{"formula": "rock-salt HfN", "sg": "Fm-3m", "case": "+3.6% shear strain between [110] and [001]", "xc": "hybrid DFT (HSE06)", "remark": "without LO-TO splitting", "ω_max(Γ) [1/cm]": 512}
{"formula": "BaSrCa₂P₂O", "sg": "I4mm", "xc": "MACE-MPA-0 (machine-learned potential)", "remark": "without LO-TO splitting", "ω_max(Γ) [1/cm]": 378}
{"formula": "MoTi₄C₅", "sg": "I4/m", "xc": "DFT (PBEsol)", "remark": "without LO-TO splitting", "ω_max(Γ) [1/cm]": 673}
{"formula": "In4GaP4Sb", "sg": "Imm2", "xc": "GFN1-xTB (tight binding)", "remark": "without LO-TO splitting", "ω_max(Γ) [1/cm]": 351}
{"formula": "MnFeAgAl₃", "sg": "I4/mmm", "xc": "DFT (PBEsol)", "remark": "without LO-TO splitting", "ω_max(Γ) [1/cm]": 384}
{"formula": "NbRhCu₄", "sg": "F-43m", "xc": "PET-MAD-S 1.6 (machine-learned potential)", "remark": "without LO-TO splitting", "ω_max(Γ) [1/cm]": 389}
{"formula": "HfSi", "sg": "Cmcm", "xc": "HISS", "remark": "without LO-TO splitting", "ω_max(Γ) [1/cm]": 425}
{"formula": "TiPtSSe₃", "sg": "P3m1", "case": "on the lattice of ZrPtSSe3", "xc": "r2SCAN+D3(BJ)", "remark": "without LO-TO splitting", "ω_max(Γ) [1/cm]": 303}
{"formula": "Mn₂PtGe", "sg": "P4/mmm", "case": "-1.2% uniaxial strain along [100]", "xc": "DFT (PBEsol)", "remark": "without LO-TO splitting", "ω_max(Γ) [1/cm]": 274}
{"formula": "V6AlSn", "sg": "Amm2", "xc": "PET-OMat-S (machine-learned potential)", "remark": "without LO-TO splitting", "ω_max(Γ) [1/cm]": 350}
{"formula": "Cs₂ZrBr₅I", "sg": "I4mm", "xc": "DFT (PBEsol)", "remark": "without LO-TO splitting", "ω_max(Γ) [1/cm]": 225}
{"formula": "In₃Al₂P₄Sb", "sg": "R3m", "xc": "DFT (r2SCAN)", "remark": "without LO-TO splitting", "ω_max(Γ) [1/cm]": 436}